Computed values

HSE06 on r2SCAN geometries gives a Zn atom (bonded to 3 O; 3.43 Å from the defect) at interstitial H (charge -1; as H on metal; nearest metals In at 1.7 Å, Zn at 3.0 Å, Ga at 3.2 Å, Zn at 3.4 Å and Zn at 3.5 Å) in a-InGaZnO<sub>4</sub> obtained at a quenching rate of 270 K ps⁻¹ (remark: such values missed their lab check; a learned potential made the glass; usually not the lowest form at this charge) a C_Q(⁶⁷Zn) of 49.2 MHz.